First-principles data

[r²SCAN] S at the Σ11 (113)[1-10] symmetric tilt grain boundary of fcc Rh, solute coverage of one atom per 0.84 nm² (remark: not checked against measurements): free-surface segregation energy from a substitutional site in bulk Rh (negative if bound) (solute at its most stable site on either fracture surface) = -3.72 eV